Simulation summary

α-cristobalite SiO2(101) with 4.9 single silanols per nm², C atom (in C8H23OSb2Si2; bonded to 2 H, O and C) of the adsorbed product of the step O-Sb(OEt)2* + Sb(SiMe3)3 → O-Sb(OEt)(Sb(SiMe3)2)* + SiMe3(OEt) (earlier: Sb(OEt)3 binds at O-H and loses OEt as EtOH), coverage 0.61 per nm² | HSE06 ΔSCF on r2SCAN+rVV10 geometries (remark: its lab check passed, but had no case like this; the product may have lower forms; less sure, as electrons probably drifted into a level that the hole pulls down) | C 1s binding energy (referenced to the vacuum level of the adsorbate-free surface, calibrated to one measured line): 291.87 eV